Computed values

AsCuLaO (P4/nmm); r2SCAN meta-GGA; elastic stiffness C11: 175 GPa; elastic stiffness C12: 51.4 GPa; elastic stiffness C13: 62.0 GPa; elastic stiffness C33: 89.4 GPa; elastic stiffness C44: 41.4 GPa; elastic stiffness C66: 49.7 GPa
LuCo4B4 (P42/nmc); r2SCAN meta-GGA; logarithmic volume derivative of the magnetic moment: 2.61; modulus of hydrostatic compression: 242 GPa
AuHfNi (Cmcm); r2SCAN meta-GGA; lightness in the CIE L*a*b* color space: 73; CIE 1976 a* coordinate: -1; CIE 1976 b* coordinate: -5; C* value in CIELAB color space: 5
Al<sub>5</sub>Pt<sub>4</sub>Y<sub>2</sub> (Fmmm); r2SCAN meta-GGA; formation enthalpy: -1.10 eV/atom
MnRuZr<sub>2</sub> (Fm-3m); r2SCAN meta-GGA; net magnetic moment μ: 0.56 μB per atom
BiScSr (I4/mmm); r2SCAN+rVV10; calculated VBM–CBM gap: 0.00 eV
CsF<sub>12</sub>K<sub>2</sub>V<sub>3</sub> (P-1); r2SCAN+U shifted to the HSE06 gap; refractive index n (λ → ∞): 1.47; clamped-ion dielectric permittivity ε(∞): 2.16; refractive index n (λ = 589 nm): 1.48; double refraction at long wavelengths: 0.038; birefringence value (Δn) at λ = 589 nm: 0.035; Abbe number: 34
HO<sub>6</sub>OsRa<sub>2</sub> (Cm); HSE06 hybrid DFT; largest unsigned sphere-projected magnetic moment among osmium sites: 0.38 μ_B; largest unsigned sphere-projected magnetic moment among oxygen sites: 0.11 μ_B
C<sub>4</sub>H<sub>5</sub>N<sub>5</sub>O<sub>4</sub> (Pc); r2SCAN+rVV10; formation enthalpy: -0.10 eV/atom
CrFeNi<sub>2</sub> (P4/mmm); r2SCAN meta-GGA; partial DOS of Cr 3d states at E<sub>F</sub> per eV and Cr atom: 0.63; partial DOS of Fe 3d states at E<sub>F</sub> per eV and Fe atom: 0.52; partial DOS of Ni 3d states at E<sub>F</sub> per eV and Ni atom: 0.42
B<sub>9</sub>BaNaO<sub>15</sub> (R3c); r2SCAN meta-GGA; slope of E<sub>g</sub> versus pressure: 76.9 meV/GPa; calculated dE_g/d ln V: -3.71 eV; calculated logarithmic volume derivative of the minimum direct bandgap: -3.71 eV; modulus of hydrostatic compression: 48.3 GPa
C<sub>14</sub>H<sub>15</sub>N<sub>3</sub>S (P-1); r2SCAN+rVV10; mean atomic volume: 9.5 Å^3/atom
ternary skutterudite Rh2Ge3Se3 (R-3); r2SCAN meta-GGA; 4d orbital population per Rh atom (occupied states): 8.2; occupied Rh 4d band center relative to the valence band maximum: -3.19 eV; 4s orbital population per Ge atom (occupied states): 1.5; occupied Ge 4s band center relative to the valence band maximum: -8.62 eV; 4p orbital population per Ge atom (occupied states): 2.3; occupied Ge 4p band center relative to the valence band maximum: -3.81 eV
NbO<sub>4</sub>RbSr (P2<sub>1</sub>/m); r2SCAN shifted to the HSE06 gap; n<sub>b</sub>(589 nm): 1.69; 589 nm index of refraction with vibration direction nearly normal to (001): 1.71; refractive index for 589 nm light polarised at an angle of 3° to the a-axis: 1.78
Cl<sub>6</sub>HgNa<sub>2</sub>Tl (R3); r2SCAN+rVV10; modulus of the Tl atomic spin moment with SO coupling: 0.15 μ_B
At<sub>2</sub>H<sub>4</sub>N (P4<sub>2</sub>/nmc); r2SCAN+rVV10; net magnetization: 0.016 T; electron spin polarisation at ε<sub>F</sub>: 2 %
AlAu<sub>6</sub>Mg<sub>8</sub> (R-3); r2SCAN meta-GGA; D(E<sub>F</sub>): 0.35 per eV per atom
BiF<sub>6</sub>RbTl<sub>2</sub> (P2<sub>1</sub>/c); r2SCAN meta-GGA; mean atomic volume: 21.4 Å^3/atom
AlCaPd<sub>4</sub>Sn<sub>2</sub> (R-3m); r2SCAN meta-GGA; average net Bader charge per Ca atom: 1.42 e; average net Bader charge per Pd atom: -0.98 e; average net Bader charge per Al atom: 1.82 e; average net Bader charge per Sn atom: 0.34 e
C17H16O4S (Cc); r2SCAN + spin-orbit coupling; r2SCAN+SOC band gap: 3.58 eV
In<sub>4</sub>MgRh<sub>5</sub> (P4/mmm); r2SCAN meta-GGA; partial DOS of Rh 4d states at E<sub>F</sub> per eV and Rh atom: 0.31; partial DOS of In 5s states at E<sub>F</sub> per eV and In atom: 0.011; partial DOS of In 5p states at E<sub>F</sub> per eV and In atom: 0.14
InLaS<sub>3</sub> (Pnma); r2SCAN shifted to the HSE06 gap; refractive index n (λ → ∞): 2.76; clamped-ion dielectric permittivity ε(∞): 7.60; refractive index n (λ = 589 nm): 3.04; double refraction at long wavelengths: 0.055; birefringence value (Δn) at λ = 589 nm: 0.049; absorption threshold for vertical transitions at α = 1 μm⁻¹: 2.21 eV
Ca<sub>2</sub>NiRhSi<sub>2</sub> (P-4m2); r2SCAN meta-GGA; electric field gradient V<sub>zz</sub> at Ca: 0.23 ×10²¹ V/m²; asymmetry parameter of the electric field gradient at Ca: 0.03; magnitude of C<sub>Q</sub>(Ca): 0.223 MHz; highest NQR transition frequency for Ca: 0.048 MHz; electric field gradient V<sub>zz</sub> at Ni: -2.38 ×10²¹ V/m²; asymmetry parameter of the electric field gradient at Ni: 0.00
LuO<sub>2</sub>Rb (R-3m); HSE06 hybrid DFT; calculated VBM–CBM gap: 5.02 eV
Sr3Mg4 (I4/mmm); r2SCAN meta-GGA; nearest-neighbour Mg–Mg distance: 3.14 Å; nearest-neighbour Sr–Mg distance: 3.66 Å
Ti4C2BiS (P-6m2); r2SCAN meta-GGA; formation enthalpy: -1.01 eV/atom
FrICl6 (R-3m); r2SCAN+rVV10; energy above the ground-state hull: 13 meV per atom; volumetric mass density: 3.67 g/cc; formation energy with SOC: -0.841 eV/atom
titanium tritelluride (Cmcm); r2SCAN+rVV10; average net Bader charge per Ti atom: 1.46 e; average net Bader charge per Te atom: -0.49 e
C<sub>3</sub>H<sub>6</sub>N<sub>7</sub>NaO<sub>2</sub> (C2/c); r2SCAN+rVV10; energy above the ground-state hull: 222 meV per atom; E<sub>coh</sub> per atom: 4.41 eV/atom; volumetric mass density: 1.72 g/cc
Ir<sub>3</sub>PtV<sub>2</sub> (Cmmm); r2SCAN meta-GGA; lightness in the CIE L*a*b* color space: 85; CIE 1976 a* coordinate: 1; CIE 1976 b* coordinate: -2; C* value in CIELAB color space: 2
La3SbN (P4/mbm); r2SCAN+rVV10; free-carrier plasma energy without interband screening: 4.13 eV; minimum Drude plasma frequency over polarization directions: 3.82 eV; energy of the lowest plasmon mode: 8.05 eV; −ε<sub>1</sub>/ε<sub>2</sub> at 633 nm: 0.45; absorptance averaged over the solar spectrum in the opaque limit: 46 %; light transmittance τ<sub>v</sub> of a 10 nm layer: 69 %
Au<sub>4</sub>CuGa<sub>2</sub> (R-3m); r2SCAN meta-GGA; reflectivity (450 nm): 50 %; reflectivity (550 nm): 68 %; reflectivity (633 nm): 84 %; reflectivity (650 nm): 86 %